Computed values

r2SCAN gives glide on (111) with slip vector 1/2[1-10] in InP (space group F-43m) (shuffle set, n = 10×10²⁰ cm⁻³) (remark: not checked against measurements) a γ_usf with in-plane atomic positions held fixed and relaxation along the plane normal of 768 mJ/m², a fraction of the full slip at which the generalized stacking fault energy peaks, relaxed only along the normal of 0.5 and an ideal shear strength (atoms relaxed only normal to the slip plane) of 5.91 GPa.
r²SCAN+rVV10//rev-vdW-DF2 gives the reaction Rh(CH2CHCH)(CO)2* → Rh(CO)2* + CH2CHCH* on Al/Rh-terminated RhAl(110) (remark: this method puts whole depositions too far uphill) an energy change of the surface reaction, each species adsorbed on its own of 0.11 eV.